DFT results

ordered GaP0.2As0.8 in R3m
functional: GFN1-xTB (tight binding)
bulk modulus K: 59 GPa

Ga3AlP3Sb in P3m1, on the lattice of Ga3AlAs3Sb
functional: DFT-PBEsol
bulk modulus K: 46 GPa

Mo5Ti3N8 in Pmm2
functional: PET-MAD-S 1.6 (machine-learned potential)
bulk modulus K: 243 GPa

InAs (indium arsenide)
functional: revTPSS
bulk modulus K: 54 GPa
experimental value: bulk modulus = 60 GPa (zincblende)

ordered Hf0.2Zr0.4Ti0.4N in R-3m
functional: SevenNet-l3i5 (machine-learned potential)
bulk modulus K: 243 GPa

Nb3S4 in P63/m
functional: DFT-r2SCAN
bulk modulus K: 93 GPa

ordered Si0.5Ge0.5 in Cm
functional: GFN1-xTB (tight binding)
bulk modulus K: 78 GPa

Cu3Au-type ZnPt3, lattice fixed to that of Pt3Ag
functional: DFT-PBEsol
bulk modulus K: 189 GPa

SnAg3 in Pm-3m, lattice fixed to that of Pt3Sn
functional: DFT-PBE
bulk modulus K: 170 GPa

RuCo2Ni2Si10 in I4mm
functional: SevenNet-0 (machine-learned potential)
bulk modulus K: 152 GPa

SnC7 in P-43m
functional: MACE-MPA-0 (machine-learned potential)
bulk modulus K: 215 GPa

Pb4AsTe2Br in P1, P1 atomic arrangement
functional: PET-OMAD-S (machine-learned potential)
bulk modulus K: 37 GPa

ordered Sn0.5Si0.5O2 in I-4
functional: DFT-PBE
bulk modulus K: 21 GPa

MoHfN2 in P4/mmm
functional: DFT-PBEsol
bulk modulus K: 320 GPa

ordered Hg0.25Zn0.75Te in Cm
functional: MACE-MPA-0 (machine-learned potential)
bulk modulus K: 43 GPa

CaMg2N2 (calcium magnesium nitride) in P-3m1
functional: SevenNet-l3i5+D3(BJ) (machine-learned potential)
bulk modulus K: 114 GPa

VHfCs2Br6 in P-3m1
functional: PET-OMat-S (machine-learned potential)
bulk modulus K: 13 GPa

SrHCl (strontium hydride chloride) in P63/mmc
functional: DFT-PBEsol
bulk modulus K: 38 GPa

Ga2AlAs3 in P3m1
functional: DFT-PBE
bulk modulus K: 65 GPa

B2NP in R3m
functional: MACE-MPA-0 (machine-learned potential)
bulk modulus K: 218 GPa

AlSc2N3 in P-3m1
functional: DFT (LDA)
bulk modulus K: 239 GPa

In3PAs2 in Cmc21
functional: PET-MAD-S 1.6 (machine-learned potential)
bulk modulus K: 59 GPa

PdAuSn8 in C222
functional: PET-OMAD-S (machine-learned potential)
bulk modulus K: 61 GPa

NiFe7B4 in Cmm2
functional: PET-OMat-S (machine-learned potential)
bulk modulus K: 231 GPa